First-principles data

We ran DFT-r2SCAN on GaRh3O6 (P2/m) and found that its Rh–O nearest-neighbor distance is 1.83 angstrom and its Ga–O nearest-neighbor distance is 2.04 angstrom.
When TiFe6Ga (Cmmm) is calculated with DFT-r2SCAN, the unscreened Drude plasma energy is 3.91 eV, the minimum unscreened plasma energy over polarizations is 3.58 eV, the first (lowest) plasmon energy is 16.26 eV, the fraction of incident sunlight absorbed by an opaque specimen is 41 %, the T_lum (film thickness 10 nm) is 23 % and the energy width ΔE of the hyperbolic window is 0.00 eV.
We ran r2SCAN+rVV10 on C15H12O7 (P-1) and found that its electron mass 6° off the a-axis is 1.6 mₑ and its me* at 17° from b is 4.1 mₑ.
We ran DFT-r2SCAN on the 99Ru nuclear gamma resonance (NGR) spectrum of CoRuSb4 (P2/m) and found that its Ru isomer shift δ (vs. Ru metal) is -0.56 mm/s, its nuclear quadrupole coupling constant of ruthenium is 1.16 mm/s, its electric field gradient Vzz at Ru is 15.0 ×10²¹ V/m² and its EFG asymmetry parameter η at the Ru site is 0.80.
We ran DFT-r2SCAN on OSc2YZn (P4/mmm) and found that its formation energy is -1.45 eV/atom.
We ran r2SCAN+rVV10 on SbSr (P-62m) and found that its absorptive part of the interband relative permittivity at 3 eV is 5.4 and its absorptive part of the interband relative permittivity at 5 eV is 9.1.
We ran DFT-HSE06 on AuCsNpS3 (Cmcm) and found that its calculated smallest direct gap is 1.92 eV.
When rhodonite (CaMn4O15Si5) is calculated with r2SCAN+U, the ratio of bulk to shear moduli (K/G) is 2.16, the longitudinal wave speed cL is 6.96 km s⁻¹, the speed of sound (transverse waves) is 3.72 km s⁻¹, the mean sound speed is 4.16 km s⁻¹, the Debye temperature θD is 544 K and the minimum lattice thermal conductivity is 1.5 W/m-K.
We ran r2SCAN+rVV10 shifted to the HSE06 gap on tetragonal potassium hexachlorostannate and found that its ordinary index no at 589 nm (E ⊥ c) is 1.77 and its index of refraction for c-polarized light (589 nm) is 1.76. Measurements on K2SnCl6 (Fm-3m) find a refractive index of 1.657 (single crystal, at 589 nm, 298 K). Measurements on K2SnCl6 (I1_1 type, Fm-3m) find a refractive index of 1.6574 (at 589 nm).
We ran DFT-r2SCAN on Y4Cu5As8 (Amm2) and found that its ρλ along the worst axis is 413 ×10⁻¹⁶ Ω m².
When Y3C2Sb (P63/mmc) is calculated with DFT-r2SCAN, the absorptive part of the interband relative permittivity at 3 eV is 6.5 and the absorptive part of the interband relative permittivity at 5 eV is 5.7.
We ran DFT-r2SCAN on IrPS (P213) and found that its effective mass of electrons is 0.60 mₑ.